Crystal; Symmetry; Functional; Result
monoclinic intermetallic CrMnCo4; C2/m; r2SCAN; "ρλ product along the least favorable axis 16.1 ×10⁻¹⁶ Ω m²; current spin polarisation P 50 %"
Pd6GaAl2; P42/mnm; r2SCAN; ρλ product along the least favorable axis 14.4 ×10⁻¹⁶ Ω m²
monoclinic intermetallic Ba2In2Bi3; C2/m; r2SCAN+rVV10; ρλ product along the least favorable axis 370 ×10⁻¹⁶ Ω m²
triclinic intermetallic W6Mo5Cr; P-1; r2SCAN; ρλ product along the least favorable axis 9.45 ×10⁻¹⁶ Ω m²